The initial uptake of HfCl4 after the inhibitor bis(dimethylamino)dimethylsilane (100 Pa; a layer with a one-molecule gap in each cell wherever it stays) on bare Pt(111) vs. a-SiO2 (4.1 OH/nm²) (p_precursor = 10 Pa) was studied in transition-state theory on rev-vdW-DF2//r2SCAN+rVV10 (no better than guessing on published processes) (remark: this method missed its lab check on sticking probabilities; first steps on ideal surfaces, not a film's selectivity; one patch of a glass that a learned potential made; the slab has a lower form; this approach missed its lab check on selectivity; uptake on Pt(111) may be too high; uptake on SiO2 may be too high), where its log10 of the Pt(111)/SiO2 uptake rate ratio at 150 °C equals 2.3 and its log10 of the Pt(111)/SiO2 uptake rate ratio at 250 °C equals 2.8.